MS-B86bl predicts that a tetragonal Ag5 Mg1 Sr1(1 0 0) slab (I4̄m2) (7.2 Å thin film) has an electron work function of 3.78 eV.
DFT-r2SCAN gives an orthorhombic Hf1 Mo1 N2(1 0 0) slab (Pnma) (10.9 Å thin film) an electron work function of 4.44 eV.